DFT results

- WSSe, sheet: HSEsol (remark: doubtful) ionisation energy 5.5 eV
- ordered Ge0.5Sn0.5SSe, ultrathin sheet: LDA ionisation energy 6.2 eV
- GeBiSbS4, ultrathin sheet, strained +0.5% along both in-plane axes: PBE (remark: doubtful) ionisation energy 5.8 eV
- Zr2S2SeTe, sheet, +3% biaxial strain in its plane: PBE (remark: doubtful) ionisation energy 5.3 eV
- HfSe2, ultrathin sheet, strained +4% along both in-plane axes: HSE06 ionisation energy 6.4 eV
- PtSe2, ultrathin sheet, uniaxial strain of +0.5% in the sheet plane, transverse to the shortest primitive vector: LAK ionisation energy 6.0 eV
- ordered WSe1.5Te0.5, ultrathin sheet, strained -1% along both in-plane axes: r2SCAN+rVV10 (remark: doubtful) ionisation energy 5.4 eV
- PbZrSe2Te, sheet: r2SCAN (remark: doubtful) ionisation energy 6.2 eV
- ordered Sn0.5Ge0.5Se0.5Te0.5, ultrathin sheet, uniaxial strain of +1.6% in the sheet plane, transverse to the shortest primitive vector: HSE06@PBE (remark: doubtful: the step to a band edge, which was taken from another method's bands, may not hold here) ionisation energy 3.9 eV
- Sn2SeS3, sheet: r2SCAN ionisation energy 6.8 eV
- ordered GeS0.25Se0.25Te0.5, ultrathin sheet: HSE06 (remark: doubtful) ionisation energy 4.7 eV
- GeSb2Te4, ultrathin sheet: PBE ionisation energy 5.0 eV